Computed values

- Zn4P2S in P4_32_12, no. 96: r2SCAN+rVV10 density 4.54 g/cc, formation energy with respect to competing phases 24 meV/atom, E_coh 2.85 eV/atom
- Cr2Be in I4/mcm: r²SCAN density 5.26 g/cc, formation energy with respect to competing phases 276 meV/atom, E_coh 3.45 eV/atom, total density of states (TDOS) at EF 0.36 per eV per atom
- BaFeCo8Si4 in I4/mcm: r²SCAN density 7.15 g/cc, formation energy with respect to competing phases 137 meV/atom, E_coh 4.72 eV/atom, total density of states (TDOS) at EF 0.46 per eV per atom
- MgB2C6 in F222, no. 22: r²SCAN density 2.22 g/cc, formation energy with respect to competing phases 70 meV/atom, E_coh 6.70 eV/atom, total density of states (TDOS) at EF 0.02 per eV per atom
- BaCr2Te4 in Pnma, no. 62: r2SCAN+rVV10 density 6.11 g/cc, formation energy with respect to competing phases 25 meV/atom, E_coh 3.72 eV/atom, total density of states (TDOS) at EF 0.05 per eV per atom
- Sr2Mg3S5 in C2/m, no. 12: r²SCAN density 3.09 g/cc, formation energy with respect to competing phases 68 meV/atom, E_coh 4.27 eV/atom
- CaCdVO3Te in P2_1, no. 4: r²SCAN density 5.05 g/cc, formation energy with respect to competing phases 78 meV/atom, E_coh 4.90 eV/atom, total density of states (TDOS) at EF 0.09 per eV per atom
- YCo(BO3)2 in R-3, no. 148: r2SCAN+U density 4.53 g/cc, formation energy with respect to competing phases 49 meV/atom
- Cu2ScAlO4 in P6_3/mmc, no. 194: r²SCAN density 5.22 g/cc, formation energy with respect to competing phases 330 meV/atom, E_coh 5.46 eV/atom
- CoSbO2(PO4) in P2/c: r2SCAN+U+rVV10 density 4.83 g/cc, formation energy with respect to competing phases 74 meV/atom
- CdTi2Se4 in C2/m: r²SCAN density 5.52 g/cc, formation energy with respect to competing phases 80 meV/atom, E_coh 4.04 eV/atom, total density of states (TDOS) at EF 0.25 per eV per atom
- BaCrRuH6 in P43: r²SCAN density 4.80 g/cc, E_coh 3.19 eV/atom
- ZnTaN2 in P3m1, no. 156: r²SCAN density 10.06 g/cc, E_coh 5.39 eV/atom, total density of states (TDOS) at EF 0.381 per eV per atom
- trigonal tripotassium sodium diselenate: r²SCAN density 3.20 g/cc, formation energy with respect to competing phases -6 meV/atom, E_coh 3.78 eV/atom
- In2Sn2S5 in P2_1/m, no. 11: r2SCAN+rVV10 density 4.93 g/cc, formation energy with respect to competing phases 10 meV/atom, E_coh 3.72 eV/atom
- LiBePO4 in R3: r²SCAN density 2.71 g/cc, formation energy with respect to competing phases -32 meV/atom, E_coh 5.58 eV/atom
- BaGe2O4 in P2_12_12_1, no. 19: r²SCAN density 4.71 g/cc, formation energy with respect to competing phases 58 meV/atom, E_coh 5.15 eV/atom
- In2AlO4 in P6_3/mmc, no. 194: r²SCAN density 6.40 g/cc, formation energy with respect to competing phases 325 meV/atom, E_coh 4.78 eV/atom, total density of states (TDOS) at EF 0.19 per eV per atom
- Cs4TeS in P4/mmm: r²SCAN density 3.66 g/cc, formation energy with respect to competing phases 17 meV/atom, E_coh 2.54 eV/atom
- ZrTi2O5 in Cmc21: r2SCAN+U density 4.31 g/cc
- In2MoO5 in Cmcm, no. 63: r2SCAN+U density 6.04 g/cc, formation energy with respect to competing phases 91 meV/atom
- TmTe2 in P4/nmm, no. 129: PBEsol density 8.60 g/cc, formation energy with respect to competing phases 29 meV/atom, total density of states (TDOS) at EF 0.18 per eV per atom
- Ti2VTeSe4 in P6_3/mmc, no. 194: r2SCAN+rVV10 density 5.63 g/cc, formation energy with respect to competing phases 231 meV/atom, E_coh 4.45 eV/atom, total density of states (TDOS) at EF 0.54 per eV per atom
- CaTiVCoCu in P4/nmm, no. 129: r²SCAN density 5.09 g/cc, formation energy with respect to competing phases 239 meV/atom, E_coh 3.98 eV/atom, total density of states (TDOS) at EF 0.48 per eV per atom